With PBEsol, we obtain for Mg2CdZn4O7 (R3m) (-3% uniaxial strain along [0001]) an electron band mass of 0.16 mₑ. Calculations on MgIn<sub>2</sub>ZrN<sub>4</sub> (Pmm2, orthorhombic) with BLYP yield an electron band mass of 0.12 mₑ. With LDA, we obtain for Cs<sub>2</sub>TiF<sub>2</sub>I<sub>4</sub> (C2/m, monoclinic) (remark: doubtful) an electron band mass of 1.18 mₑ. Calculations on LiLa<sub>2</sub>FeO<sub>6</sub> (R-3, rhombohedral) (uniaxially strained by -1.5% along [0001]) with PBEsol (remark: not the ground state) yield an electron band mass of 1.08 mₑ. Calculations on Na<sub>2</sub>SiMoN<sub>4</sub> (I-4, tetragonal) ((001) in-plane biaxial strain of +4.5%) with PBEsol yield an electron band mass of 1.04 mₑ. Calculations on Mg<sub>2</sub>Mn<sub>2</sub>S<sub>3</sub>Se (Cm, monoclinic) (uniaxial [001] strain of +3%, laterally clamped) with PBEsol yield an electron band mass of 1.47 mₑ. Calculations on C<sub>2</sub>H<sub>8</sub>N<sub>4</sub>O<sub>3</sub> (P2<sub>1</sub>/c, monoclinic) (2 GPa) with r²SCAN+D4 (remark: doubtful) yield an electron band mass of 2.18 mₑ. Calculations on Sn<sub>4</sub>H<sub>6</sub>Cl<sub>10</sub>Ge<sub>4</sub> (P-1, triclinic) with HSE06+D3 yield an electron band mass of 1.09 mₑ. With PBEsol+D3(BJ), we obtain for CsInSnF<sub>6</sub> (P312, trigonal) (remark: doubtful: it relaxed to a cell whose proportions differ from the given one's by over 8%) an electron band mass of 1.84 mₑ. Measurements on ZnS (hexagonal (C6v)) find an electron mass of 0.28 m_e (single crystal). With PBEsol, we obtain for ZnS (P3m1, trigonal) an electron band mass of 0.17 mₑ. Calculations on C<sub>3</sub>BrN (P2<sub>1</sub>/m, monoclinic) (3 GPa) with HSE06+D3 yield an electron band mass of 0.81 mₑ. Calculations on CaPdO<sub>3</sub> (P6<sub>3</sub>mc, hexagonal) with r²SCAN (remark: doubtful) yield an electron band mass of 2.99 mₑ. Calculations on C<sub>6</sub>H<sub>12</sub>N<sub>3</sub>OP (R3m, rhombohedral) (4 GPa) with PBEsol+D3(BJ) yield an electron band mass of 0.93 mₑ. Calculations on Zn2HgS2Te (I-4m2) with HSE06 yield an electron band mass of 0.13 mₑ. Calculations on Mn2V2O7 (C2/c) with r²SCAN (remark: doubtful) yield an electron band mass of 2.18 mₑ. With TM, we obtain for SbAs<sub>3</sub>Te<sub>6</sub> (P2<sub>1</sub>/m, monoclinic) ((001) in-plane biaxial strain of +3.6%) an electron band mass of 0.16 mₑ. Calculations on LiZrPtGa (F-43m) with LDA yield an electron band mass of 2.15 mₑ. With r²SCAN, we obtain for wurtzite-stannite MgCu<sub>2</sub>SiS<sub>4</sub> an electron band mass of 0.27 mₑ. With SCAN, we obtain for Mg<sub>2</sub>P<sub>2</sub>O<sub>7</sub> (P2<sub>1</sub>/c, monoclinic) (in the Fe<sub>2</sub>P<sub>2</sub>O<sub>7</sub> lattice) an electron band mass of 0.46 mₑ. Calculations on a 2D form of Ge<sub>2</sub>Bi<sub>2</sub>Se<sub>5</sub> with TPSS yield an electron band mass of 0.12 mₑ. With LDA, we obtain for W<sub>2</sub>Mo<sub>2</sub>SSe<sub>7</sub> (P3m1, trigonal) an electron band mass of 0.69 mₑ. Calculations on CdMg4S2Se3 (Imm2) with r²SCAN+rVV10 yield an electron band mass of 0.24 mₑ. With r²SCAN, we obtain for Ac<sub>2</sub>SH<sub>4</sub> (R-3m, rhombohedral) (remark: doubtful) an electron band mass of 0.70 mₑ. Calculations on Mn<sub>2</sub>GeSe<sub>4</sub> (I-42m, tetragonal) (uniaxially strained by -1.6% along [001]) with HSE06 yield an electron band mass of 0.61 mₑ. With rVV10, we obtain for C<sub>6</sub>H<sub>9</sub>N<sub>3</sub>S<sub>2</sub> (P2<sub>1</sub>, monoclinic) (1.5 GPa) an electron band mass of 1.98 mₑ. Calculations on LuBiO<sub>4</sub> (P2/c, monoclinic) with r²SCAN yield an electron band mass of 0.29 mₑ. With r²SCAN, we obtain for B-Ta2O5 (C2/c) (-4.5% uniaxial strain along [100]) an electron band mass of 1.29 mₑ. With rev-vdW-DF2, we obtain for Hf<sub>2</sub>TeSeH<sub>2</sub>Br<sub>2</sub> (Pm, monoclinic) (remark: doubtful) an electron band mass of 0.54 mₑ. Calculations on SrPdBr6 (R-3m) with GLLB-SC (remark: doubtful) yield an electron band mass of 0.21 mₑ. Calculations on Pb<sub>3</sub>Zn<sub>3</sub>Se<sub>4</sub>Te<sub>2</sub> (P3m1, trigonal) with PBEsol (remark: doubtful: the gap is so narrow that the bands may be inverted) yield an electron band mass of 0.58 mₑ. With PBEsol, we obtain for ScAlN2 (C2/m) an electron band mass of 0.34 mₑ. With r²SCAN, we obtain for AgBC4N4 (P-43m) (at 6 GPa) an electron band mass of 2.80 mₑ.